Calculated properties

Cu (Fm-3m), cleavage through a sheet of W on Cu sites in the (111) plane, 4.52 W per nm² or 1 per 4 primitive cells of the plane, neutral cell, cut between atomic planes 2.06 Å apart
functional: r2SCAN meta-GGA
remark: not checked against measurements
relaxed work of separation W_sep (both surfaces combined): 3.39 J/m²